Calculated properties

Formula  Space group  experiment  Functional  Calculated bandgap energy [eV]
orthorhombic KP  #19  -  r2SCAN+rVV10  1.38
orthorhombic BaSi2  Pnma  band gap = 1.3 eV (orthorhombic, BaSi2 type, 300 K, indirect; one of two listed values)  HSE06  1.22